Computed values

FeO$_{6}$Sr$_{2}$Ta (P2$_{1}$/c) by r2SCAN → ρ 6.74 g/cc, formation energy ΔE$_{cp}$ relative to the most competing phases -30 meV/atom, atomization energy per atom 6.27 eV atom⁻¹
SrGa2O4 (P63), temperature: 300 by HSE06 → component of the lattice thermal conductivity tensor along c at 300 K (DFT-HSE06, BTE) 1.04 W/mK
Ge$_{4}$Ni$_{15}$Pt (P4/mmm) by r2SCAN → E$_{form}$ -0.2 eV atom⁻¹
B$_{4}$Co$_{5}$Dy$_{2}$ (Fmmm) by r2SCAN → modulus of rigidity (G) 108 GPa, E 274 GPa
PdPtTe$_{3}$ (R$\bar{3}$m) by the Boltzmann equation for a metal (r2SCAN, scaled by Ziman's formula, with PBEsol's spin-orbit correction) → Ziman resistivity ρ$_{e}$-ph at T = 77 K (r²SCAN plus SOC correction, if any) 7.16 μΩ cm
Cs$_{2}$PSe$_{5}$ (P$\bar{1}$) by BSE on r2SCAN → linear dichroism in P K-edge XAS 0.99 Mb, BSE core-exciton binding energy of the first P K-edge peak 0.8 eV
F$_{2}$KNO (Pnma) by r2SCAN+rVV10 → magnetization M 0.0 μ_B/atom
CrO$_{6}$Pb$_{3}$ (Cmc2$_{1}$) by r2SCAN → maximum longitudinal piezoelectric constant e$_{33}$ 0.44 C/m2, max. clamped-film piezoelectric constant e31,f 1.04 C/m2, hydrostatic piezoelectric charge coefficient 0.135 pC/N, minimum principal piezoelectric strain coefficient for a field along the polar axis -2.0 pC/N
orthorhombic O$_{5}$TiY$_{2}$ by HSE06 → calculated band-gap energy 5.2 eV
TaIBr4 (P-1) by r2SCAN → ρ 4.82 g/cc, formation energy ΔE$_{cp}$ relative to the most competing phases 4 meV/atom, atomization energy per atom 3.38 eV atom⁻¹
Cs$_{2}$S$_{5}$Th$_{2}$ (Cmce) by r2SCAN+rVV10 → frequency of the lowest-lying optic mode at the zone centre 45 cm⁻¹, maximum zone-center phonon frequency with LO-TO splitting 328 cm⁻¹
(100) Mg$_{2}$NiO$_{8}$Ta$_{2}$ surface (C2/m) by r2SCAN → specific surface energy 0.9 J/m2
KLaTe$_{2}$ (R$\bar{3}$m) by Boltzmann equation in r2SCAN → relative coherence contribution to the lattice thermal conductivity at 300 K (BTE, r2SCAN) 2.63 %, ratio of largest to smallest principal lattice thermal conductivity at 300 K from the phonon Boltzmann equation at the r²SCAN level 2.27, lattice thermal conductivity along the least conductive direction at 300 K (BTE, r2SCAN) 1.42 W/mK, average frequency-normalised phonon broadening at 300 K at the r2SCAN level 1.5 %, directionally averaged lattice contribution to the thermal conductivity at 300 K (DFT, r2SCAN) 2.62 W/mK
Er$_{2}$Rh$_{3}$Si (R$\bar{3}$m) by r2SCAN → incompressibility 161 GPa
Ru by r2SCAN → ρ 12.44 g/cc, formation energy ΔE$_{cp}$ relative to the most competing phases 1 meV/atom, atomization energy per atom 6.30 eV atom⁻¹, density of states at the Fermi level 0.77 per eV per atom; vs experiment: density 12.37 g/cm³ (close-packed hexagonal, 298 K), cohesive energy 651 kJ/mol (enthalpy of atomization at 298 K)
LiPrO2 (P21/c) by Boltzmann equation in r2SCAN → relative coherence contribution to the lattice thermal conductivity at 300 K (BTE, r2SCAN) 18.79 %, κ$_{L}$,max/κ$_{L}$,min (r2SCAN, 300 K) 1.32, κ$_{lat}$ along the lowest-conductivity axis (T = 300 K, r²SCAN) 2.68 W/mK, average frequency-normalised phonon broadening at 300 K at the r2SCAN level 6.2 %, average κ$_{L}$ at 300 K (BTE, r2SCAN) 3.02 W/mK